Calculated properties

| compound | case | functional | remark | result |
|---|---|---|---|---|
| reaction AlCpI* → AlI* + (Cp)* on Al/Ni-terminated NiAl(110) | - | harmonic transition-state theory on optB88-vdW//rev-vdW-DF2 | the same calculation in rev-vdW-DF2 missed its lab check on barriers; the saddle has no imaginary mode on a rigid slab | base-10 logarithm of the forward reaction rate constant in s⁻¹ at 200 °C 3.7; base-10 logarithm of the forward reaction rate constant in s⁻¹ at 300 °C 5.1; base-10 logarithm of the forward reaction rate constant in s⁻¹ at 400 °C 6.0; log10 k$_b$ (s⁻¹ per site, unit coverages) at 300 °C 8.9 |
| pristine TiN(100) | reaction SiMe2(nBu)(NMe2) → C8H20NSi* + H* (by C-H scission, on the surface's metal atoms; SiMe2(nBu)(NMe2) = butyl(dimethylamino)dimethylsilane), lateral cell area: 1.16 nm² | RPBE//r2SCAN+rVV10 | r2SCAN+rVV10 missed its lab check on barriers; crowded by its periodic images | E$_a$ from the adsorbed state 1.76 eV; TS energy relative to separated reactants 2.69 eV |
| bixbyite indium oxide | cobalt hopping between interstitial positions, path: the lowest for long-range travel, charge +2 | r2SCAN meta-GGA | a rival form or path lies close; the supercell may bias an open shell's anisotropy; not checked against measurements | lowest eigenvalue of the saddle-point elastic dipole tensor relative to the orientation-averaged ground state (positive for lattice expansion) -0.5 eV; ΔP$_2$ (ΔP$_1$ ≤ ΔP$_2$ ≤ ΔP$_3$), principal values of the saddle-point elastic dipole minus the orientation-averaged ground-state dipole, positive = expansive 8.8 eV; largest principal value of the saddle-point elastic dipole tensor relative to the orientationally averaged ground-state dipole tensor (positive for lattice expansion) 10.6 eV |
| (101)-oriented alpha-cristobalite SiO$_2$ with 4.9 Q3 Si-OH surface sites per nm² | band of the bend of OH bonded to Si (mixed with the bend of OH bonded to Hf and Si; Si-O stretch of OH bonded to Si; the 2nd highest in wavenumber of 3 such; one mode per cell) at the reacting site after the step O-H* + Hf(OMe)4 → O-Hf(OMe)3* + MeOH, lateral cell size 1.6 nm² | GGA-PBEsol | not checked against measurements; the product may have lower forms; rough, from few k-points | I$_{IR}$ per cell (in-plane, x + y) 59 km/mol |